{"formula": "diamond cubic Si", "case": "Sc(i) center, charge +2, spin 1/2, about C3v symmetry, nucleus: Si with 4 Si at 2.35 Å, 5.97 Å from the atom with the most spin, mean of 3 alike", "xc": "DD-PBE0 on HSE06 geometries", "remark": "the isotropic part lacks core polarization", "²⁹Si a_iso [MHz]": -14.3, "²⁹Si anisotropic HFCC A_aniso (A∥ = A_iso + 2A_aniso) [MHz]": -0.61}
{"formula": "4H-SiC", "sg": "P63mc", "case": "vacancy of C, 4H polytype, charge +1, spin 1/2, on the quasi-cubic site of C, about Cs symmetry, nucleus: Si with 4 C at 1.88 to 1.90 Å, 3.03 Å from the atom with the most spin, mean of 2 alike", "xc": "DD-PBE0 on HSE06 geometries", "remark": "the isotropic part lacks core polarization", "²⁹Si a_iso [MHz]": -14.7, "²⁹Si anisotropic HFCC A_aniso (A∥ = A_iso + 2A_aniso) [MHz]": -1.69}